{"formula": "bixbyite diindium trioxide", "sg": "Ia-3", "case": "Se-for-O substitution", "xc": "HSE06", "distance from the Se atom to its nearest neighbour, O (charge +6) [Å]": 1.69, "displacement of the Se atom from the lattice site (charge +6) [Å]": 1.99, "distance from the Se atom to its nearest neighbour, O (charge +4) [Å]": 1.75, "displacement of the Se atom from the lattice site (charge +4) [Å]": 1.85, "distance from the Se atom to its nearest neighbour, O (charge +2) [Å]": 1.80, "displacement of the Se atom from the lattice site (charge +2) [Å]": 0.95}